Within rev-vdW-DF2, the band of the Si-O stretch of O bonded to Hf and Si (mixed with the Hf-O stretch of O bonded to Hf and Si; one mode per cell) at the reacting site before the step Hf-O-H* + SiH(NMe2)3 → Hf-O-SiH(NMe2)2* + HNMe2 (earlier: HfCl4 binds at O-H and loses Cl as HCl, then H2O replaces the grafted group's Cl with OH, releasing HCl (three times)) on hydroxylated α-cristobalite SiO2(101) (single silanols, 4.9 OH/nm²) (lateral cell size 1.6 nm²) (remark: such values missed their lab check in r2SCAN+rVV10) is found to have a harmonic frequency of 1020 cm⁻¹.